Simulation summary

the gas-phase reaction Mo(OMe)4 → MoH(OMe)3 + HCHO / transition-state theory on ωB97M(2)//PBE0-D3(BJ) (remark: not checked against measurements; the saddle lies below the separated products; a ground state's spin is unsure; the products need a change of spin) / log10 of the high-pressure rate constant in s⁻¹ (200 °C): 3.0 / log10 of the high-pressure rate constant in s⁻¹ (300 °C): 4.9 / log10 of the high-pressure rate constant in s⁻¹ (400 °C): 6.2
polar orthorhombic Hf$_{0.5}$Zr$_{0.5}$O$_2$ (space group 29) with a cation-site Ge fraction of 6.25%, (001) film at +2% biaxial strain, one quasi-random Hf15Zr15Ge2O64 cell, single domain, axis 1 the long one and 3 along the polarization as counted from fluorite / r2SCAN+rVV10 / clamped-ion piezoelectric constant e33: 0.50 C/m² / internal-strain part of the piezoelectric constant e33: -2.95 C/m² / clamped-ion elastic constant C33: 424 GPa
pristine RuAl (110) facet, O atom (bonded to C; one of 3 alike) of intact adsorbed dicobalt hexacarbonyl tert-butylacetylene, coverage 1.00 per nm² / RPBE ΔSCF on r2SCAN+rVV10 geometries (remark: its lab check passed, but had no case like this; at best metastable, as a reacted form is lower) / core-level O 1s binding energy (from the Fermi level, calibrated to one measured line): 532.78 eV
cubic In$_2$O$_3$ (Ia-3) doped with 1.9×10²¹ cm⁻³ Zr (6.25% of the In sites), periodic array of neutral dopants, site beside 6 O, at the undoped r2SCAN lattice, site symmetry 2, no spin-orbit coupling / r²SCAN (remark: not checked against measurements; another form is close in energy, and other methods may prefer it) / band velocity relative to the undoped band's (corrected for the array's band folding, at the Fermi surface): 0.95 / spectral weight kept by the unfolded band (at the Fermi surface): 93 % / share of the band on Zr (at the Fermi surface): 2.1 % / share of the band on the replaced atom before doping (at the Fermi surface): 3.4 %